r2SCAN molecular dynamics gives the recoil ejection of F from the surface of rearranged form of fluorinated rutile TiO2(110), with terminal F and bridging F (kick along the outward normal to the F atom, which has 1 F-Ti bond to the surface and is outermost, 1.15 nm² cell at 0 K, one trajectory after a recoil of 6.419 eV) a force pulling the F back (at 7.01 fs) of 4.08 eV/Å, a force pulling the F back (at 15.67 fs) of 2.95 eV/Å, a force pulling the F back (at 26.98 fs) of 1.69 eV/Å, a force pulling the F back (at 38.99 fs) of 0.86 eV/Å and a force pulling the F back (at 56.27 fs) of 0.30 eV/Å.
r2SCAN molecular dynamics gives the recoil ejection of F from the surface of fluorinated monoclinic HfO2(001), with 7.6 bridging F per nm² (kick 50° from the outward normal at a random open azimuth to the F atom, which has 2 F-Hf bonds to the surface and is outermost, 1.06 nm² cell at 0 K, one trajectory after a recoil of 13.85 eV) a force pulling the F back (at 6.95 fs) of 2.51 eV/Å, a force pulling the F back (at 14.51 fs) of 1.57 eV/Å, a force pulling the F back (at 22.83 fs) of 1.14 eV/Å, a force pulling the F back (at 32.76 fs) of 1.08 eV/Å, a force pulling the F back (at 43.23 fs) of 0.82 eV/Å and a force pulling the F back (at 54.14 fs) of 0.34 eV/Å.